compound & system & functional & remark & adsorbed-product state energy with respect to the isolated reactants [eV] \\
\hline
bare copper(111) & reaction Ru(EtCp)2 → C14H17Ru* + H* (by C-H scission; Ru(EtCp)2 = bis(ethylcyclopentadienyl)ruthenium), 0.88 nm² surface unit cell & r2SCAN+rVV10 & not checked against measurements & -1.02 \\